| Crystal | Space group | Method | Result |
|---|---|---|---|
| BaZnC$_{2}$N$_{4}$ | Pbca | HSE06 hybrid DFT | calculated band-gap energy 4.99 eV |
| CaAgNa$_{2}$Br$_{5}$ | Cmc2$_{1}$ | r2SCAN+rVV10 | electron density-of-states effective mass 0.36 m₀; effective density of states in the conduction band at room temperature 5.5e+18 cm^-3; energy difference between the first and second conduction bands 0.86 eV; hole effective mass m$_{h}$* 4.1 m₀; hole density-of-states effective mass 4.6 m₀; effective DOS N$_{v}$ (T = 300 K) 2.5e+20 cm^-3 |